DFT results

OH-terminated amorphous SiO2 (4.1 OH nm⁻²), ZrCl4 adsorbed on a full inhibitor layer of (dimethylamino)trimethylsilane (bound by SiMe3(NMe2) + H* → SiC3H9* + C2H7N; 2.8 per nm²), less one molecule per cell,, surface cell area 1.45 nm²
functional: optB88-vdW//r2SCAN+rVV10
remark: not checked against measurements; one patch of a glass that a learned potential made; the slab has a lower form
non-dissociative adsorption energy (negative if bound): -0.99 eV

bare Ru(0001), bis(2,4-dimethylpentadienyl)ruthenium adsorbed on a full inhibitor layer of aniline (bound by aniline → C6H6N* + ½ H2; 1.9 per nm²), less one molecule per cell,, 1.57 nm² cell
functional: rev-vdW-DF2//r2SCAN+rVV10
remark: not checked against measurements
non-dissociative adsorption energy (negative if bound): -2.02 eV